{"compound": "decomposition of surface-bound SiF to F* and Si* on Si-terminated NiSi₂ (111)", "method": "optB88-vdW//rev-vdW-DF2", "remark": "not checked against measurements", "reaction energy with each species adsorbed separately [eV]": -0.65}
{"compound": "O-site Cl dopant in low-density a-InGaZnO₄ (4.75 g/cc)", "system": "original O coordination: 1 Ga at 1.88 Å, 2 In at 2.10 and 2.22 Å, 1 Zn at 2.48 Å, electron chemical potential at the CBM, referred to half a molecule each of Cl₂ and O₂", "method": "DFT-HSE06", "remark": "a learned potential made the glass; not checked against measurements; one site in one model; may include the glass's own relaxation", "formation energy in charge state +1 [eV]": 1.92}